YScIn2N4 (space group P2/m), (001)-plane biaxial strain: +1.2% / PBEsol / theoretical smallest direct gap: 2.006 eV
ordered Cd0.5Zn0.5S (space group I-42d) / mBEEF / theoretical smallest direct gap: 2.281 eV
MgLu2O4 (space group Cmce) / PBEsol / theoretical smallest direct gap: 3.736 eV
Sr3GeO (space group Imma) / PBEsol (remark: doubtful: the gap is so narrow that the bands may be crossed or inverted) / theoretical smallest direct gap: 0.083 eV
MgAg2SiS4 (space group I-42m) / HSE06 / theoretical smallest direct gap: 2.764 eV
ordered W0.5Mo0.5O3 (space group R3m), at a pressure of 8 GPa / r2SCAN (remark: doubtful: two programs disagree under PBEsol) / theoretical smallest direct gap: 2.219 eV
Na2PbGeSe4 (space group Cm), (010) plane strained biaxially by +2.25%, remaining dimensions unchanged / LC-ωPBE / theoretical smallest direct gap: 6.904 eV
Ca3ZnO4 (space group Pm) / LDA / theoretical smallest direct gap: 2.141 eV